Q: What does DFT-r2SCAN give for Zr3N (space group R-3c)?
A: The D_calc is 6.55 g/cm³, the signed distance to the hull of all other phases (positive above) is 13 meV per atom, the crystal binding energy relative to isolated atoms is 6.49 eV/atom and the DOS(EF) is 0.78 per eV per atom.

Q: What does DFT-r2SCAN give for tetragonal Pr1 Rh2 Si2 (space group I4/mmm)?
A: The D_calc is 7.79 g/cm³, the signed distance to the hull of all other phases (positive above) is -85 meV per atom and the DOS(EF) is 0.51 per eV per atom.

Q: What does DFT-r2SCAN give for monoclinic Co2 Ga7 Mg3 (space group C2/c)?
A: The D_calc is 5.79 g/cm³, the signed distance to the hull of all other phases (positive above) is 0 meV per atom, the crystal binding energy relative to isolated atoms is 3.08 eV/atom and the DOS(EF) is 0.39 per eV per atom.

Q: What does DFT-r2SCAN give for tetragonal Ni9 Si2 Sn1 (space group P4/mmm)?
A: The D_calc is 8.75 g/cm³, the signed distance to the hull of all other phases (positive above) is 16 meV per atom, the crystal binding energy relative to isolated atoms is 4.86 eV/atom and the DOS(EF) is 0.42 per eV per atom.

Q: What does r²SCAN+rVV10 give for orthorhombic Ga1 La3 Se2 (space group Immm)?
A: The D_calc is 6.11 g/cm³, the signed distance to the hull of all other phases (positive above) is 33 meV per atom, the crystal binding energy relative to isolated atoms is 5.26 eV/atom and the DOS(EF) is 0.31 per eV per atom.

Q: What does DFT-r2SCAN give for orthorhombic Mg1 N5 Ti4 (space group Immm)?
A: The D_calc is 4.99 g/cm³, the signed distance to the hull of all other phases (positive above) is 7 meV per atom, the crystal binding energy relative to isolated atoms is 6.24 eV/atom and the DOS(EF) is 0.30 per eV per atom.

Task: estimate the DFT-r2SCAN result for tetragonal Cr1 Ir1 O4 (space group I4_1md).
Answer: D_calc 8.41 g/cm³, signed distance to the hull of all other phases (positive above) 5 meV per atom, crystal binding energy relative to isolated atoms 5.24 eV/atom and DOS(EF) 0.32 per eV per atom

Task: estimate the DFT-r2SCAN result for Th (space group Fm-3m).
Answer: D_calc 12.04 g/cm³, crystal binding energy relative to isolated atoms 5.94 eV/atom and DOS(EF) 1.155 per eV per atom
In the lab, Th (Fm-3m) shows a density of 11.73 g/cm³ (298 K, from structural data) and a cohesive energy of 602 kJ/mol (sublimation enthalpy at 298 K).

Q: What does DFT-r2SCAN give for orthorhombic Hf2 N1 Zn1 (space group Cmcm)?
A: The D_calc is 12.11 g/cm³, the signed distance to the hull of all other phases (positive above) is 41 meV per atom, the crystal binding energy relative to isolated atoms is 5.84 eV/atom and the DOS(EF) is 0.39 per eV per atom.

Task: estimate the DFT-r2SCAN result for hexagonal C2 In1 Zr3 (space group P6_3/mmc).
Answer: D_calc 6.86 g/cm³, signed distance to the hull of all other phases (positive above) -14 meV per atom, crystal binding energy relative to isolated atoms 6.70 eV/atom and DOS(EF) 0.25 per eV per atom

Task: estimate the DFT-r2SCAN result for trigonal Hg1 Ni2 Se3 (space group P-3m1).
Answer: D_calc 8.03 g/cm³, signed distance to the hull of all other phases (positive above) -21 meV per atom, crystal binding energy relative to isolated atoms 3.23 eV/atom and DOS(EF) 0.20 per eV per atom

Q: What does r²SCAN+rVV10 give for Sc5GaTe4 (space group I4/m)?
A: The D_calc is 5.46 g/cm³, the signed distance to the hull of all other phases (positive above) is 34 meV per atom, the crystal binding energy relative to isolated atoms is 4.62 eV/atom and the DOS(EF) is 0.44 per eV per atom.

Q: What does DFT-r2SCAN give for tetragonal As1 Sc1 Ti1 (space group P4/nmm)?
A: The D_calc is 5.20 g/cm³, the signed distance to the hull of all other phases (positive above) is -57 meV per atom, the crystal binding energy relative to isolated atoms is 4.98 eV/atom and the DOS(EF) is 0.78 per eV per atom.

Task: estimate the DFT-r2SCAN result for perovskite SrHfS3 (space group Pnma).
Answer: D_calc 5.17 g/cm³, signed distance to the hull of all other phases (positive above) 7 meV per atom and crystal binding energy relative to isolated atoms 5.49 eV/atom

Q: What does DFT-r2SCAN give for cubic perovskite SrCoO3 (space group Pm-3m)?
A: The D_calc is 5.88 g/cm³, the signed distance to the hull of all other phases (positive above) is 95 meV per atom, the crystal binding energy relative to isolated atoms is 4.95 eV/atom and the DOS(EF) is 0.52 per eV per atom.
Experiment gives it a density of 5.605 g/cm³ (perovskite, from unit-cell volume).

Q: What does DFT-r2SCAN give for monoclinic Nb1 Ti5 (space group Cm)?
A: The D_calc is 5.26 g/cm³, the signed distance to the hull of all other phases (positive above) is 48 meV per atom, the crystal binding energy relative to isolated atoms is 4.91 eV/atom and the DOS(EF) is 1.00 per eV per atom.